Calculated properties

When ordered HfSn0.5Ge0.5O4 (space group #35) is calculated with HSE06, the theoretical largest energy gap near the Fermi level is 4.360 eV and the theoretical gap between the highest occupied and lowest unoccupied levels is 4.360 eV.

We ran r2SCAN on GeSi5C5Sn (space group #143) and found that its theoretical largest energy gap near the Fermi level is 2.127 eV and its theoretical gap between the highest occupied and lowest unoccupied levels is 2.127 eV.

When In2CoO4 (space group #227) is calculated with HSE06 (remark: doubtful), the theoretical largest energy gap near the Fermi level is 2.138 eV.

We ran PBE0@PBE on the neutral point defect V_Se (site 1 of 2) in ordered CdS0.5Se0.5 (space group #156) (32 atoms per supercell) and found that its theoretical largest energy gap near the Fermi level is 2.200 eV and its theoretical gap between the highest occupied and lowest unoccupied levels is 2.200 eV.

When Pb2InI5 (space group #69) is calculated with LDA, the theoretical largest energy gap near the Fermi level is 1.701 eV and the theoretical gap between the highest occupied and lowest unoccupied levels is 1.701 eV.

We ran sX-LDA on the point defect Te_Se in CsHSe (space group #160) (1 of 16 replaced) and found that its theoretical largest energy gap near the Fermi level is 3.168 eV and its theoretical gap between the highest occupied and lowest unoccupied levels is 3.168 eV.

When the point defect Sb_Te (site 1 of 2) in ordered ZnS0.25Te0.75 (space group #38) (1 of 12 replaced) is calculated with HSE06, the theoretical largest energy gap near the Fermi level is 1.048 eV and the theoretical gap between the highest occupied and lowest unoccupied levels is 0.000 eV.

We ran DD-r2SCANH on S substituting for O (site 1 of 3) in Sr2Zr3O8 (space group C2/m) (1 in 16) and found that its theoretical largest energy gap near the Fermi level is 6.003 eV and its theoretical gap between the highest occupied and lowest unoccupied levels is 6.003 eV.